DFT results

Crystal, Symmetry, System, Method, Remark, Result
Nb (niobium), "Im-3m, no. 229", Sb impurity, RPBE on r2SCAN geometries, the same calculation in r2SCAN missed its lab check on differences between solutes, "equilibrium vacancy-mechanism diffusion activation energy Q, measured from its lowest-energy site 2.97 eV"
clean p(2×2)-reconstructed Ge(100) surface with asymmetric (buckled) dimers after uptake of 6.3 I atoms/nm², -, 1.28 nm² cell, RPBE//r2SCAN+rVV10, r2SCAN+rVV10 missed its lab check on level shifts, "vacuum level shift relative to the unmodified surface, referenced to the electrostatic potential deep in the slab 0.65 eV"
Ru at the coincidence interface of Mo(110) with Ti(0001), -, "one solute atom per 1.05 nm², matched at 15:14 surface cells, rotated by 0.4°, Ti strained by 1.4% and -0.6%", RPBE, "the same calculation in r2SCAN missed its lab check; an idealized interface, with no sites tried inside the Ti; the partner has distorted; may depend strongly on the coverage; a lower, rearranged form isn't counted; the host has moments that may be an artifact", "effect of solute on work of separation, per solute atom, Rice-Wang (positive = cohesion-enhancing, negative = embrittling), Ti-side fracture surface carrying the solute 1.14 eV"
reaction chd* → cyclo[CH2CHCHCHCHCH]* + H* on Ru(0001) precovered with 1.3 cod per nm², -, "1.59 nm² cell, chd: 1,3-cyclohexadiene, cod: 1,5-cyclooctadiene", harmonic transition-state theory on RPBE//rev-vdW-DF2, "any barrier to entering the layer is left out; may be too fast, as any rise to the separated fragments isn't counted", "log10(sr) at 300 °C, with sr the reactive sticking coefficient without blocking by the layer -2.9"
Ni2Si (dinickel silicide), "Pnma, no. 62", "free-standing [001] NW (diameter 0.76 nm), 30 atoms per repeat, as Ni20Si10", PBEsol on rescaled r2SCAN geometries, -, maximum atomic magnetic moment 0.16 μ_B; minimum atomic magnetic moment m_min (negative when opposite to the largest moment) 0.00 μ_B; sum of local magnetic moments per 30-atom cell 1.10 μ_B
4H-silicon carbide, "P63mc, no. 186", "Ti_Si–C_i center, 4H polytype, charge -1, Cs symmetry, local vibrational mode: the highest of 3, an asymmetric C-C-Si stretch", r2SCAN meta-GGA, -, harmonic vibrational wavenumber 1477 cm^-1; harmonic LVM frequency (defect carbon as ¹³C instead of ¹²C) 1441 cm^-1; ω_harm (¹²C → ¹³C at one C 1.38 Å from defect C) 1458 cm^-1
"a free-standing (111) film of 5 cation layers cut from cubic (fluorite, Fm-3m) CeO2", -, "at -2% biaxial strain, bare", r2SCAN+rVV10, this method missed its lab check, percent change in the distance between cation planes 1 and 2 with respect to the bulk (counting inward from each surface and averaging the two) -0.6 %; percent change in the distance between cation planes 2 and 3 with respect to the bulk (counting inward from each surface and averaging the two) 0.1 %
wurtzite GaN, P63mc, "Mn on Ga's site next to interstitial F, charge +2, spin 1/2, about Cs symmetry, nucleus: Ga with 4 N at 1.90 to 2.03 Å, 3.51 Å from the atom with the most spin", PBEsol on HSE06 geometries, may be spin-contaminated; the isotropic part lacks core polarization, isotropic hyperfine parameter a(⁶⁹Ga) 9.76 MHz; ⁶⁹Ga anisotropic hyperfine parameter b (A∥ = a + 2b) -1.01 MHz
V_Si near the Si2N2O/Si(001) interface, -, "9.0 Å into the Si from interface 2, at a site bonded to 4 Si", TASK, one site in one model; shallow levels aren't counted; the defect moves or rebonds away from this site; a broken-symmetry spin state, stable charge state q for EF = EV (Si) 0.00 e; equilibrium defect charge for the Fermi level at EC of Si -2 e
Mn interstitial in carbon-doped oxide (SiCOH) with CH3:Si = 2:3, -, "charge 0, mean over cells' lowest sites", DD-PBE0 on r2SCAN geometries, not checked against measurements; the glass is a bond-switching model, solution energy referenced to the isolated Mn atom -0.45 eV
amorphous Ga-Zn oxide (Ga:Zn = 1:2), -, "Zn atom (with a share of the trapped electrons; neighbours O at 1.90 and 2.13 Å; nearest metal Zn at 2.38 Å; 1.71 Å from the defect) at an O vacancy with one H 4.0 Å away (charge -1; as H on metal; the missing O was bonded to 1 Ga and 2 Zn; the metals nearest to the vacant site are Zn at 1.4 Å, Zn at 1.7 Å, Ga at 2.1 Å, Ga at 3.1 Å and Zn at 3.2 Å)", r2SCAN meta-GGA, "not checked against measurements; a learned potential made the glass; metals trap two of the electrons, and in HSE06 such forms are almost never as stable as charge +1; without the cell's charged background, about 0.2 eV higher per unit of positive charge; with the core hole its sign may differ", initial-state Zn 1s core-level binding energy shift relative to the Zn average in the defect-free film 0.73 eV; initial-state Zn 1s core-level binding energy shift relative to the same atom in the defect-free structure 0.14 eV
monoclinic HfO2, P21/c, "N on O's site next to Zr on Hf's site, charge 0, spin 1/2, on the O site with 3 Hf at a mean 2.08 Å, about C1 symmetry, nucleus: O with 1 Zr at 2.04 Å and 2 Hf at 2.05 to 2.15 Å, 2.79 Å from the atom with the most spin", DD-PBE0 on HSE06 geometries, this charge is never the stable one, Fermi contact hyperfine coupling a_iso of ¹⁷O -11.2 MHz; anisotropic part b of the ¹⁷O hyperfine interaction (A∥ = a_iso + 2b) -5.58 MHz; N↑ − N↓ in the atom's Voronoi cell 0.033 electrons